DFT results

When the (1 1 1) facet of B₂FeMn in Amm2 (slab: large) is calculated with learned potential, on a structure that it relaxed and DFT didn't, the fluorine adsorption energy predicted by a machine-learning interatomic potential on a structure optimised by the potential rather than by DFT is -0.537 eV.
When the (001) surface of Ti6VGa5 in P2/m is calculated with learned potential, on a structure that it relaxed and DFT didn't, the fluorine adsorption energy predicted by a machine-learning interatomic potential on a structure optimised by the potential rather than by DFT is -1.91 eV.